crystal  symmetry  system  theory  mean outward relaxation of the nearest neighbours around the defect [Å]  largest displacement magnitude among host-lattice atoms [Å]
HfW2NbO8  P2/m  neutral O vacancy (next to 2 Nb and 1 W), 24-atom cell  PBEsol  -0.338  0.510
LaIn₃  Pm3̄m  neutral lanthanum-on-indium antisite, 32-atom host supercell  r²SCAN  0.062  0.109
C15 ZrZn₂  Fd3̄m  neutral zinc-on-zirconium antisite, 24-atom host supercell  r²SCAN  0.003  0.141
rock-salt LiF  -  neutral missing fluorine atom, 32-atom host supercell  PBEsol  0.039  0.039
pyrophanite (MnTiO₃)  -  neutral missing manganese atom, 40-atom host supercell  PBE  0.163  0.194
Ga₆Al₂P₇As  P3m1  neutral missing aluminum atom (next to 4 P), 48-atom host supercell  r²SCAN  -0.106  0.120
HfZrSi₂O₈  C2/m  neutral missing silicon atom, 36-atom host supercell  PBEsol  0.555  0.903
RuIrO₄  Cmmm  neutral missing iridium atom, -1.5% biaxial strain in the (100) plane ({110} in the parent tetragonal cell), 24-atom supercell  PBEsol  0.138  0.178
Li₂CdGeO₄  C222₁  neutral missing cadmium atom, 32-atom host supercell  PBE  0.215  0.363
In₆P₅As  C222  neutral missing phosphorus atom (site 2 of 3), 24-atom host supercell  r²SCAN  -0.217  0.394
RuNiAgAl₂  I4mm  neutral aluminum-on-ruthenium antisite, 25-atom host supercell  PBE  0.067  0.143
ordered Ge₀.₄Si₀.₆  C2/m  neutral missing germanium atom (next to 4 Ge), 30-atom host supercell  r²SCAN  -0.368  0.392